First-principles data

| formula | symmetry | functional | result |
|---|---|---|---|
| CeNiC2 | Amm2 | DFT (r2SCAN) | V_zz(Ni) 1.42 ×10²¹ V/m²; η of the EFG at Ni 0.21; Ni quadrupolar coupling magnitude 5.57 MHz; highest nuclear quadrupole resonance frequency of nickel 2.81 MHz; V_zz(C) -2.76 ×10²¹ V/m²; η of the EFG at C 0.15 |
| Li2TeO3 | P-1 | r²SCAN+rVV10 | per-atom electron population of the occupied Te(5s) states 1.2; Te 5s-band center vs. VBM (occupied states) -7.80 eV; per-atom electron population of the occupied Te(5p) states 2.0; Te 5p-band center vs. VBM (occupied states) -3.78 eV; per-atom electron population of the occupied O(2p) states 5.1; O 2p-band center vs. VBM (occupied states) -2.06 eV |